Q: What does r2SCAN give for Co at the coherent interface of Rh(111) with Ru(0001) (most stable site, one solute atom per 0.75 nm², matched at 1:1 surface cells, rotated by 0°, Ru strained by -0.6% and -0.6%) (remark: an idealized interface, with no sites tried inside the Ru)?
A: The shortest Co-Rh distance from the solute is 2.66 Å, the Bader charge of the Co solute is 0.48 e, the Hirshfeld magnetic moment of the Co solute is 2.11 μB and the Voronoi volume of the Co solute is 13.5 Å³.